Simulation summary

| formula | case | functional | remark | result |
|---|---|---|---|---|
| Ga on Si's site near the interface of amorphous SiO2 on amorphous InGaZnO4 | 5.7 Å into the amorphous SiO2 from interface 1, at a site bonded to 4 O | TASK | one site in one model; one charge is only metastable; involves a charge at which the stack's own anions bond to each other; the same calculation in HSE06 missed its lab check | (+1/0) charge transition level above the VBM of amorphous InGaZnO<sub>4</sub> -1.42 eV |
| C_O-H complex near the a-Al<sub>2</sub>O<sub>3</sub>/a-InGaZnO<sub>4</sub> interface | within non-crystalline InGaZnO<sub>4</sub>, 1.2 Å from interface no. 1 | r2SCAN | one site in one model; one charge is only metastable; the glass itself may hold the carrier; its depth differs with its charge; the same calculation in HSE06 missed its lab check | (0/-1) charge transition level above the VBM of amorphous InGaZnO<sub>4</sub> 1.87 eV |
| an O vacancy near the interface of amorphous HfO2 on amorphous InGaZnO4 | 0.8 Å into the amorphous InGaZnO4 from interface 1 | HISS | one site in one model; one charge is only metastable; a nearby site is lower; a lower state of another sort isn't counted; includes a wider rearrangement of the stack; a lower structure may be missing; the same calculation in HSE06 missed its lab check | (+2/+1) charge transition level above the VBM of amorphous InGaZnO<sub>4</sub> 5.60 eV |